Simulation summary

crystal, system, theory, remark, energy barrier for diffusion within the (0 0 1) plane [eV]
4H-SiC, "He_i migration, neutral", HSE06 hybrid DFT, this method missed its lab check, 2.14